Simulation summary

Crystal; Space group; Case; Theory; Remark; Result
MgSr4Si2N6; Fddd; free holes; r²SCAN with spin–orbit coupling; -; "maximum power factor divided by relaxation time at 300 K 17 ×10¹⁰ W/(m K² s); maximum power factor divided by relaxation time at 600 K 28 ×10¹⁰ W/(m K² s); maximum power factor divided by relaxation time at 900 K 36 ×10¹⁰ W/(m K² s)"
α-TiNBr; Pmmn; holes; r²SCAN with spin–orbit coupling; The undoped crystal's own electrons and holes change the coefficient by 10 μV/K or more up to 10¹⁸ per cm³ at 900 K, and the second set's often at heavier doping and lower temperature too. Those values hang on the gap, and on giving electrons and holes the same relaxation time. r2SCAN usually makes a gap too narrow. HSE06 gives these bands a gap of 1.61 eV; "maximum power factor divided by relaxation time at 300 K 6.8 ×10¹⁰ W/(m K² s); maximum power factor divided by relaxation time at 600 K 14 ×10¹⁰ W/(m K² s); maximum power factor divided by relaxation time at 900 K 23 ×10¹⁰ W/(m K² s)"
ZrHf2Mg3N6; C2/m; free holes; r²SCAN with spin–orbit coupling; -; "maximum power factor divided by relaxation time at 300 K 18 ×10¹⁰ W/(m K² s); maximum power factor divided by relaxation time at 600 K 48 ×10¹⁰ W/(m K² s); maximum power factor divided by relaxation time at 900 K 80 ×10¹⁰ W/(m K² s)"
SrSF; Cmce; electrons; r²SCAN with spin–orbit coupling; -; "maximum power factor divided by relaxation time at 300 K 94 ×10¹⁰ W/(m K² s); maximum power factor divided by relaxation time at 600 K 130 ×10¹⁰ W/(m K² s); maximum power factor divided by relaxation time at 900 K 150 ×10¹⁰ W/(m K² s)"
SrYAl3O7; Cmm2; holes; HSE06 with spin–orbit coupling; The holes are so heavy that they may hop rather than move in bands, which the calculation assumes; "maximum power factor divided by relaxation time at 300 K 6.9 ×10¹⁰ W/(m K² s); maximum power factor divided by relaxation time at 600 K 12 ×10¹⁰ W/(m K² s); maximum power factor divided by relaxation time at 900 K 15 ×10¹⁰ W/(m K² s)"
PbSe; P63mc; electrons; r²SCAN with spin–orbit coupling; The undoped crystal's own electrons and holes change the coefficient by 10 μV/K or more up to 10¹⁹ per cm³ at 300 K, up to 10¹⁹ at 600 K and up to 10²⁰ at 900 K, and the second set's often at heavier doping and lower temperature too. Those values hang on the gap, and on giving electrons and holes the same relaxation time. r2SCAN usually makes a gap too narrow. HSE06 gives these bands a gap of 0.11 eV; "maximum power factor divided by relaxation time at 300 K 13 ×10¹⁰ W/(m K² s); maximum power factor divided by relaxation time at 600 K 35 ×10¹⁰ W/(m K² s); maximum power factor divided by relaxation time at 900 K 61 ×10¹⁰ W/(m K² s)"
SnCdAg2S4; Pm; conduction electrons; HSE06 with spin–orbit coupling; -; "(PF/τ)_max (300 K, abs(S) ≥ 100 μV/K) 1.4 ×10¹⁰ W/(m K² s); (PF/τ)_max (600 K, abs(S) ≥ 100 μV/K) 4.5 ×10¹⁰ W/(m K² s); (PF/τ)_max (900 K, abs(S) ≥ 100 μV/K) 9.9 ×10¹⁰ W/(m K² s)"
C6H6CuN5; Pmmn; free holes; HSE06 with spin–orbit coupling; -; "maximum power factor divided by relaxation time at 300 K 14 ×10¹⁰ W/(m K² s); maximum power factor divided by relaxation time at 600 K 20 ×10¹⁰ W/(m K² s); maximum power factor divided by relaxation time at 900 K 20 ×10¹⁰ W/(m K² s)"
A-type Y2O3; P-3m1; electrons; HSE06 with spin–orbit coupling; -; "maximum power factor divided by relaxation time at 300 K 7.3 ×10¹⁰ W/(m K² s); maximum power factor divided by relaxation time at 600 K 33 ×10¹⁰ W/(m K² s); maximum power factor divided by relaxation time at 900 K 62 ×10¹⁰ W/(m K² s)"
nitratine (NaNO3); R-3c; holes; r²SCAN with spin–orbit coupling; The holes are so heavy that they may hop rather than move in bands, which the calculation assumes; "maximum power factor divided by relaxation time at 300 K 27 ×10¹⁰ W/(m K² s); maximum power factor divided by relaxation time at 600 K 28 ×10¹⁰ W/(m K² s); maximum power factor divided by relaxation time at 900 K 25 ×10¹⁰ W/(m K² s)"
Y2BaS4; Pnma; conduction electrons; HSE06 with spin–orbit coupling; -; "maximum power factor divided by relaxation time at 300 K 3.6 ×10¹⁰ W/(m K² s); maximum power factor divided by relaxation time at 600 K 10 ×10¹⁰ W/(m K² s); maximum power factor divided by relaxation time at 900 K 17 ×10¹⁰ W/(m K² s)"
WSrBa2O6; C2/m; conduction electrons; HSE06 with spin–orbit coupling; -; (PF/τ)_max (300 K, abs(S) ≥ 100 μV/K) 12 ×10¹⁰ W/(m K² s)
Ag2GeSiTe4; Fmm2; electrons; HSE06 with spin–orbit coupling; -; "maximum power factor divided by relaxation time at 300 K 12 ×10¹⁰ W/(m K² s); maximum power factor divided by relaxation time at 600 K 42 ×10¹⁰ W/(m K² s); maximum power factor divided by relaxation time at 900 K 75 ×10¹⁰ W/(m K² s)"
ZnBa2N2; I4/mmm; conduction electrons; HSE06 with spin–orbit coupling; -; "maximum power factor divided by relaxation time at 300 K 8.8 ×10¹⁰ W/(m K² s); maximum power factor divided by relaxation time at 600 K 25 ×10¹⁰ W/(m K² s); maximum power factor divided by relaxation time at 900 K 44 ×10¹⁰ W/(m K² s)"
scheelite-type CaSeO4; -; free holes; HSE06 with spin–orbit coupling; The holes are so heavy that they may hop rather than move in bands, which the calculation assumes; "maximum power factor divided by relaxation time at 300 K 20 ×10¹⁰ W/(m K² s); maximum power factor divided by relaxation time at 600 K 23 ×10¹⁰ W/(m K² s); maximum power factor divided by relaxation time at 900 K 25 ×10¹⁰ W/(m K² s)"
Sr3Al3Ge2SbO14; P321; holes; HSE06 with spin–orbit coupling; The holes are so heavy that they may hop rather than move in bands, which the calculation assumes; "maximum power factor divided by relaxation time at 300 K 12 ×10¹⁰ W/(m K² s); maximum power factor divided by relaxation time at 600 K 15 ×10¹⁰ W/(m K² s); maximum power factor divided by relaxation time at 900 K 16 ×10¹⁰ W/(m K² s)"
Mg5Te4S; I-4m2; holes; HSE06 with spin–orbit coupling; -; (PF/τ)_max (300 K, abs(S) ≥ 100 μV/K) 5.4 ×10¹⁰ W/(m K² s)
Mg2Si; Fm-3m; conduction electrons; r²SCAN with spin–orbit coupling; The undoped crystal's own electrons and holes change the coefficient by 10 μV/K or more up to 10¹⁹ per cm³ at 600 K and up to 10¹⁹ at 900 K, and the second set's often at heavier doping and lower temperature too. Those values hang on the gap, and on giving electrons and holes the same relaxation time. r2SCAN usually makes a gap too narrow. HSE06 gives these bands a gap of 0.55 eV; "maximum power factor divided by relaxation time at 300 K 14 ×10¹⁰ W/(m K² s); maximum power factor divided by relaxation time at 600 K 51 ×10¹⁰ W/(m K² s); maximum power factor divided by relaxation time at 900 K 100 ×10¹⁰ W/(m K² s)"
Ag3GeF7; Cm; electrons; r²SCAN with spin–orbit coupling; -; "maximum power factor divided by relaxation time at 300 K 3.2 ×10¹⁰ W/(m K² s); maximum power factor divided by relaxation time at 600 K 8.9 ×10¹⁰ W/(m K² s); maximum power factor divided by relaxation time at 900 K 16 ×10¹⁰ W/(m K² s)"
half-Heusler RuNbSb; -; free holes; r²SCAN with spin–orbit coupling; The undoped crystal's own electrons and holes change the coefficient by 10 μV/K or more up to 10¹⁸ per cm³ at 600 K and up to 10¹⁹ at 900 K, and the second set's often at heavier doping and lower temperature too. Those values, of which some even have their sign reversed, hang on the gap, and on giving electrons and holes the same relaxation time. HSE06 gives these bands a gap of 1.00 eV; "maximum power factor divided by relaxation time at 300 K 27 ×10¹⁰ W/(m K² s); maximum power factor divided by relaxation time at 600 K 76 ×10¹⁰ W/(m K² s); maximum power factor divided by relaxation time at 900 K 130 ×10¹⁰ W/(m K² s)"
Sr2SiO4; Fddd; holes; r²SCAN with spin–orbit coupling; -; "maximum power factor divided by relaxation time at 300 K 17 ×10¹⁰ W/(m K² s); maximum power factor divided by relaxation time at 600 K 22 ×10¹⁰ W/(m K² s); maximum power factor divided by relaxation time at 900 K 23 ×10¹⁰ W/(m K² s)"
BeSiSb2; I-42d; free holes; HSE06 with spin–orbit coupling; -; "(PF/τ)_max (600 K, abs(S) ≥ 100 μV/K) 16 ×10¹⁰ W/(m K² s); (PF/τ)_max (900 K, abs(S) ≥ 100 μV/K) 36 ×10¹⁰ W/(m K² s)"
Ba2H3Br; P-3m1; electrons; r²SCAN with spin–orbit coupling; -; "maximum power factor divided by relaxation time at 300 K 11 ×10¹⁰ W/(m K² s); maximum power factor divided by relaxation time at 600 K 35 ×10¹⁰ W/(m K² s); maximum power factor divided by relaxation time at 900 K 69 ×10¹⁰ W/(m K² s)"
AgY3O6; P-1; conduction electrons; r²SCAN with spin–orbit coupling; The undoped crystal's own electrons and holes change the coefficient by 10 μV/K or more up to 10¹⁸ per cm³ at 900 K, and the second set's often at heavier doping and lower temperature too. Those values hang on the gap, and on giving electrons and holes the same relaxation time. r2SCAN usually makes a gap too narrow. HSE06 gives these bands a gap of 2.47 eV; "maximum power factor divided by relaxation time at 300 K 6.6 ×10¹⁰ W/(m K² s); maximum power factor divided by relaxation time at 600 K 14 ×10¹⁰ W/(m K² s); maximum power factor divided by relaxation time at 900 K 18 ×10¹⁰ W/(m K² s)"